First-principles data

Crystal, Symmetry, Case, Functional, Result
LaScAl₂, P4/mmm, -, PET-OMat-S (machine-learned potential), elastic stiffness c44 61.33 GPa; νH 0.282
Sr₆NbO₈, Fm3̄m, "V(O)⁰ (5-fold site), 30 atoms/cell", N12, DOS within ~0.4 eV of EF 0.441 states/eV per atom
CaScPt₂Ga₂, P3̄m1, "Hf(Sc), 1 out of 6", GGA-PBEsol, substitution energy E_sub 0.35 eV
CrZn₄, I4/m, "(110) face, film thickness 8.4 Å", HSE12s, DOS within ~0.2 eV of EF 0.302 states/eV per atom; highest spin magnetic moment among all atomic sites 3.955 μB